Simulation summary

We ran PBEsol+SOC on intermetallic Fe₃Rh [Fm3̄m] and found that its density of states within about 0.2 eV of the Fermi energy is 0.654 states/eV per atom, its max. atomic spin moment ms is 2.797 Bohr magnetons and its maximum on-site orbital magnetic moment (absolute value) is 0.063 Bohr magnetons.
When intermetallic Mn₄Fe₃Ni [Fmmm] is calculated with DFT-PBEsol, the density of states within about 0.2 eV of the Fermi energy is 1.590 states/eV per atom, the spin polarization near the Fermi level is 26.33 % and the max. atomic spin moment ms is 2.292 Bohr magnetons.
When intermetallic Ba₄Ni [Pm3̄m] is calculated with MS-B86bl, the density of states within about 0.2 eV of the Fermi energy is 0.816 states/eV per atom.
We ran hybrid DFT (HSE06) on intermetallic Ti₄CuNi [P4/mmm] (pressurized to 2 GPa) and found that its density of states within about 0.2 eV of the Fermi energy is 0.477 states/eV per atom.